With DFT-PBEsol, we obtain for tetragonal SrW2Si2C (#123) an incompressibility of 166 GPa. With SevenNet-0 (machine-learned potential), we obtain for tetragonal Ca2MgNSb (#123) an incompressibility of 69 GPa.